DFT results

Within DFT-r2SCAN, (0001) intrinsic stacking fault of type I2 with an C interstitial in ruthenium [P6₃/mmc] (remark: not checked against measurements) is found to have a segregation energy at the lowest-energy site in the fault (negative = bound) of -1.716 eV. Within r2SCAN (VASP), Al on C's site at the triple Shockley stacking fault (5,3) on (0001) in SiC [P63mc] (4H polytype, Zhdanov numbers counted towards the Si face, charge -1) (remark: not checked against measurements; uncertain by about 0.01 eV from the potential step across the fault) is found to have an energy change on moving the guest from a bulk cubic site on its lower-energy side of the polar fault to the site nearest the fault plane (negative if bound) of 0.010 eV.